| crystal | space group | system | functional | result |
|---|---|---|---|---|
| CO2 | Pa-3 | at 1.5 GPa | evGW0@PBEsol | calculated smallest direct gap 11.07 eV |
| CdO₃Zr | Pnma, No. 62 | at a pressure of 20 GPa | DD-RSH-CAM | calculated smallest direct gap 5.656 eV |
| C₁₂H₁₆CdN₂S₈ | C2/m, No. 12 | under biaxial strain of -0.8% in the (010) plane | r2SCAN+D3(BJ) | calculated smallest direct gap 1.585 eV |
| SrSnSe2 | P4/mmm | - | hybrid DFT (HSE06) | calculated smallest direct gap 0.378 eV |
| Br₂IK | R3̄m, No. 166 | - | hybrid DFT (HSE06) | calculated smallest direct gap 3.120 eV; hole mass (harmonic mean over directions) 2.001 m_e |
| C₂₀H₂₈S₄ | P1̄, No. 2 | - | HSE06+D3 | calculated smallest direct gap 2.294 eV; hole mass (harmonic mean over directions) 1.658 m_e |
| CaH₃Li | Pm3̄m, No. 221 | - | HSE06@PBE | calculated smallest direct gap 3.779 eV |
| AlGaN₄Sc₂ | I4̄, No. 82 | [110] axis strained uniaxially by +3% | DFT-PBEsol | calculated smallest direct gap 2.884 eV |